First-principles data

low-density a-InGaZnO4 (ρ = 4.75 g/cm³), O atom (bonded to 1 Ga and 2 Zn; 3.45 Å from the defect) at interstitial H (charge +1; as a hydroxyl; nearest metals Zn at 2.4 Å, Zn at 2.4 Å, Ga at 2.7 Å, In at 2.9 Å and Zn at 3.4 Å) | r2SCAN meta-GGA (remark: such values missed their lab check; a learned potential made the glass) | quadrupole coupling C_Q of ¹⁷O: 4.82 MHz | field-gradient asymmetry η: 0.41
amorphous In-Ga-Zn-O (In:Ga:Zn = 2:1:1), O atom (bonded to 2 In and 2 Zn; 3.62 Å from the defect) at an O vacancy holding one H (charge -1; as H on metal; the missing O was bonded to 2 In and 2 Zn; nearest metals Zn at 1.5 Å, In at 2.1 Å, In at 2.2 Å, Zn at 2.4 Å and In at 3.4 Å) | LAK on r²SCAN geometries (remark: such values missed their lab check; a learned potential made the glass; it may ionize in a larger cell; metals trap two of the electrons, and in HSE06 such forms are almost never as stable as charge +1) | quadrupole coupling C_Q of ¹⁷O: 2.63 MHz
amorphous In-Ga-Zn-O (In:Ga:Zn = 5:1:6), O atom (bonded to 4 In and 1 Zn at 2.05 to 2.63 Å), quenched sample no. 3, free of defects | HSE06 on r²SCAN geometries (remark: such values missed their lab check; a learned potential made the glass) | quadrupole coupling C_Q of ¹⁷O: 1.21 MHz
amorphous In-Ga-Zn-O (In:Ga:Zn = 5:1:3), O atom (bonded to 2 In, 1 Ga and 1 Zn; 3.29 Å from the defect) at an O vacancy (charge 0; the missing O was bonded to 2 In, 1 Ga and 1 Zn; nearest metals Ga at 1.7 Å, Zn at 1.7 Å, In at 2.5 Å, In at 3.0 Å and Ga at 3.5 Å) | LAK on r²SCAN geometries (remark: such values missed their lab check; a learned potential made the glass) | quadrupole coupling C_Q of ¹⁷O: -2.90 MHz